* reaction Cu(dmap)* + H* → Cu* + Hdmap* on Al/Cu-terminated θ-CuAl2(101), Hdmap: 1-dimethylamino-2-propanol, dmap: 1-dimethylamino-2-propoxide: RPBE//rev-vdW-DF2 (remark: this method puts whole depositions too far uphill) reaction energy at infinite separation of the adsorbed species 0.70 eV
* adsorbed HCOOH → adsorbed CHOH + adsorbed O on Ru(10-15) bearing 1.2 adsorbed chd per nm², 1.69 nm² cell, chd: 1,3-cyclohexadiene: RPBE//rev-vdW-DF2 (remark: not checked against measurements) reaction energy at infinite separation of the adsorbed species -0.81 eV
* five-coordinate site of ScF3(100), ligand transfer F* + Sn(acac)2 → acac* + SnF(acac), which hands acac to a top Sc atom (originally bonded to 5 F), 1.62 nm^2 surface supercell: r²SCAN+rVV10 (remark: not checked against measurements; the product has a lower form) net reaction energy including product desorption, relative to the separated reactants 0.18 eV, desorption energy (E_des) of the gas-phase product 2.07 eV
* α-cristobalite SiO2(101) with 4.9 single silanols per nm², reaction O-H* + O-ZrCl3* → (O)2ZrCl2* + HCl (later ligand exchange; following O-H* + ZrCl4 → O-ZrCl3* + HCl; the grafted Zr is bonded to one O and one OH of the surface), 1.63 nm² cell: RPBE//r²SCAN+rVV10 (remark: not checked against measurements) overall reaction energy, products separated 0.24 eV, ΔE(ads. products), pre-desorption reaction energy 0.37 eV, E_des of the gaseous product -0.13 eV
* the reaction CH2C(O)CHCCH* → CH2C(O)CHCC* + H* on Al/Ru-terminated RuAl(110): optB88-vdW//rev-vdW-DF2 (remark: not checked against measurements) reaction energy at infinite separation of the adsorbed species -0.11 eV
* the reaction SiClOCH(CH3)2* → SiOCH(CH3)2* + Cl* on Si/Ti-terminated Ti5Si3(0001): rev-vdW-DF2 (remark: not checked against measurements; the program warned about an electronic state) reaction energy at infinite separation of the adsorbed species -0.81 eV
* fluorine-terminated m-HfO2(-111) with a F surface density of 18.3 nm⁻², ligand transfer F* + B(OCH3)3 → OCH3* + BF(OCH3)2, which hands OCH3 to a top Hf atom (originally bonded to 5 F and 3 O), 1.31 nm^2 surface supercell: rev-vdW-DF2//r²SCAN+rVV10 (remark: not checked against measurements; other bonds change too; the product has a lower form; the starting site has a lower form; the surface is metastable, as it has a lower form) net reaction energy including product desorption, relative to the separated reactants 0.07 eV, desorption energy (E_des) of the gas-phase product 0.26 eV
* otherwise clean InP(110), reaction CH3* + H* → CH4(g) (recombinative desorption) at two top atoms that face each other across a trough (In-CH3 and P-H), 1.47 nm² cell: rev-vdW-DF2//r²SCAN+rVV10 (remark: not checked against measurements) overall reaction energy, products separated -0.51 eV, ΔE(ads. products), pre-desorption reaction energy -0.67 eV, E_des of the gaseous product 0.16 eV
* the reaction cyclo[C(CH3)(NCH3)N(CH3)SiH2]* → cyclo[C(CH3)(NCH3)N(CH3)SiH]* + H* on Ni/Si-terminated NiSi(010) (axes b < a < c): RPBE//rev-vdW-DF2 (remark: not checked against measurements; a bond is so stretched that an adsorbate may be little more than its pieces) reaction energy at infinite separation of the adsorbed species -0.59 eV
* the reaction Al(C2H5)2(Cp)* → Al(C2H5)2* + (Cp)* on Al-terminated NiAl(100): optB88-vdW//rev-vdW-DF2 (remark: this method puts whole depositions too far uphill; an adsorbate's ring lies on the surface, and has nearly left its metal) reaction energy at infinite separation of the adsorbed species -0.52 eV
* fluorinated anatase TiO2(101), with 5.2 terminal F and 5.2 bridging F per nm², etch step *TiF + *O + HF(g) + H2O(g) → *TiF-F + *O-H + H2O(g), where F is shared with Ti (HF splitting its H-F bond over TiF and O, with H2O as the proton's relay), at a site with one Ti that starts bonded to O at 1.86, O at 1.93, O at 1.93, O at 1.96, O at 2.00 and F at 1.98 Å, 1.16 nm² cell: r²SCAN+rVV10 (remark: not checked against measurements; the product is barely a minimum) relative energy of the adsorbed product state (separated reactants = 0) -0.41 eV, desorption energy of the gas-phase product 0.80 eV
* dissociation of adsorbed Al(C2H5)2Br into adsorbed Al(C2H5)Br and C2H5 on the Al-terminated (110) surface of D0₂₃ ZrAl3: RPBE//rev-vdW-DF2 (remark: this method puts whole depositions too far uphill) reaction energy at infinite separation of the adsorbed species -0.32 eV
* the reaction cyclo[C(CH3)(NCH3)N(CH3)SiH]* → SiHC(CH3)(NCH3)2* on Ni(111): r²SCAN+rVV10//rev-vdW-DF2 (remark: not checked against measurements) reaction energy at infinite separation of the adsorbed species 0.62 eV
* OH-terminated amorphous Ta2O5 (4.7 OH/nm²), reaction O-H* + O-Ta(NMe2)4* → (O)2Ta(NMe2)3* + HNMe2 (later ligand exchange; following O-H* + Ta(NMe2)5 → O-Ta(NMe2)4* + HNMe2; the grafted Ta is bonded to one O and one OH of the surface), periodic surface cell, 1.27 nm²: RPBE//r²SCAN+rVV10 (remark: not checked against measurements; one patch of a glass that a learned potential made) overall reaction energy, products separated -1.35 eV, reaction energy to infinitely separated products (best site among those sampled) -1.56 eV, ΔE(ads. products), pre-desorption reaction energy -0.93 eV, E_des of the gaseous product -0.42 eV
* adsorbate-free In0.5Ga0.5As(110), etch step COF2(g) → COF (on 1 As) + F (on 1 In) (COF2 breaking its C-F bond), supercell cross-section 1.46 nm²: RPBE//r²SCAN+rVV10 (remark: not checked against measurements; the alloy is an ordered stand-in) E_rxn (product minus isolated reactants) -0.26 eV
* clean rutile SnO2(110) surface, etch step *OH + *OH → *O + H2O(g) (H2O forming from OH and a neighbouring OH; once the site has reacted with 2 HCl), supercell cross-section 1.29 nm²: RPBE//r²SCAN+rVV10 (remark: not checked against measurements; sensitive to the slab's thickness; the initial surface may have a lower form) ΔE for the reaction giving separated products 2.52 eV, ΔE (adsorbed products, before desorption) 1.37 eV